Simulation summary

Co diffusion along the Σ27 (115)[1-10] symmetric tilt grain boundary in fcc Cu by r²SCAN (remark: this method missed its lab check; may depend on the cell's width) → activation energy difference relative to bulk diffusion, along the easiest direction -0.52 eV, minimum Q_gb plus segregation energy, relative to lattice diffusion -0.53 eV